Crystal  Space group  System  Method  Remark  Result
MnZn<sub>12</sub>  #204  -  r²SCAN  -  ρ<sub>calc</sub> 7.184 g cm⁻³; mean nearest-neighbor separation 2.643 Å; lattice parameter a 7.294 Å; average nearest-neighbor distance around Zn (CN = 11) 2.725 Å
BaLa2ZnO5  I4/mcm  Pb substituting for Ba, 1 in 4  PET-MAD-S 1.6 (machine-learned potential)  -  substitution energy 4.2 eV
Hf<sub>3</sub>Au<sub>2</sub>Al  #227  neutral gold-on-aluminum antisite (Au<sub>Al</sub>), 24-atom cell, from the pure elements  PET-OMat-S (machine-learned potential)  -  defect formation energy 0.8 eV
Ba<sub>2</sub>Bi<sub>2</sub>O<sub>2</sub>Se<sub>3</sub>  #12  magnesium replacing bismuth (Mg<sub>Bi</sub>), 1 in 6  BEEF-vdW  doubtful: it includes the strain energy of another functional's geometry  substitution energy -0.5 eV